Calculated properties

| formula | space group | theory | E_form [eV/atom] |
|---|---|---|---|
| TiMn₈Si₁₅O₄₀ | P1̄, No. 2 | r2SCAN+U | -2.80 |
| In₂Cu₂Se₃S | C2, No. 5 | r2SCAN | -0.58 |
| Sn₂ZnCdAs₄ | I4̄, No. 82 | r2SCAN+rVV10 | -0.21 |
| Ba2LaN2 | R-3m | r2SCAN | -0.94 |